Computed values

Compound; Space group; Case; Functional; Remark; Result
InGa5As6; P31m; +1.5% uniaxial strain along [11-20]; EV93; -; computed lowest direct band-gap energy E_dir 0.591 eV
Sr2PdCu; R3m; -; DFT-PBEsol; without LO-TO splitting; highest optical phonon frequency at Γ 201 cm^-1
CsKHgTe; F4̄3m; -; DFT-PBEsol; -; static εr 15
SnPt2S6; C2/m; -; HSE06+D3(BJ); -; "computed lowest direct band-gap energy E_dir 2.143 eV; hole effective mass (harmonic mean over directions) 0.750 m_0"
Ru₂GeAl; P4/mmm; -; DFT-PBEsol; -; Debye temperature ΘD from the average sound velocity 457.0 K
GaAl2B2As5; Imm2; -; DFT-PBEsol; -; computed lowest direct band-gap energy E_dir 0.260 eV
Ag₅H₄F; C2/m; -; DFT-r2SCAN; -; E_f 0.0 eV/atom
Mg₄LaY; F4̄3m; ε_biax = -4.5% in the (110) plane; MS-PBEl; -; "average DOS within approximately ±0.2 eV of the Fermi level 0.928 states/eV per atom; strain energy 28.21 meV/atom; avg. in-plane stress (+ = tension) -3.834 GPa"